Simulation summary

[PBEsol] Co3Al (Fm-3m), (110) surface, 7.9 Å film: total magnetic moment per atom = 1.00 μB per atom
[PBEsol] Al3 Mn1 Sc3 Si2 (P6̄2m), (101̄0) surface, 22.8-Å-thick slab (remark: not the ground state): total magnetic moment per atom = 0.13 μB per atom
[rMS-RPBEl] Cu1 Sb2 U1 (P4/nmm), (100) surface, 6.4-Å-thick slab: total magnetic moment per atom = 0.60 μB per atom
[TASK] Mn1 Se4 Sn1 (P2/m): total magnetic moment per atom = 0.50 μB per atom
[r2SCAN] Co1 Fe10 Ni1 (P1̄): total magnetic moment per atom = 2.47 μB per atom
[BEEF-vdW] Ca2 O4 V1, (010) film, roughly 14 angstroms thick, using the ordered phase's crystallographic axes: total magnetic moment per atom = 0.14 μB per atom
[SCAN+rVV10] Cl4 Cs2 I2 Ir1 (I4/mmm): total magnetic moment per atom = 0.11 μB per atom
[r2SCAN] La1 Ni1 O3 (C2/c), (010) surface, 5.4-Å-thick slab: total magnetic moment per atom = 0.20 μB per atom
[LDA] NiCu (C2/m): total magnetic moment per atom = 0.08 μB per atom
[vdW-DF2] Cr2 Pd3 Pt5 (Pm) (remark: not the ground state): total magnetic moment per atom = 0.60 μB per atom
[PBEsol] vanadium(III) oxide (V₂O₃) (R3̄): total magnetic moment per atom = 0.19 μB per atom
[PBEsol] Cl2 F1 H1 K1 V1 (Pmmm): total magnetic moment per atom = 0.33 μB per atom
[r2SCAN] Fe1 Pt2 W1 (I4/mmm): total magnetic moment per atom = 0.56 μB per atom
[r2SCAN] Cl1 Mn1 O3 Sr2 (P4/nmm), (100) surface, 7.7-Å-thick slab: total magnetic moment per atom = 0.57 μB per atom
[r2SCAN] Al2 Co3 Ti2 (R3m) (remark: doubtful: two programs disagree under PBEsol): total magnetic moment per atom = 0.57 μB per atom
[r2SCAN] Au1 Co4 Ti1 (F4̄3m) (remark: doubtful): total magnetic moment per atom = 0.96 μB per atom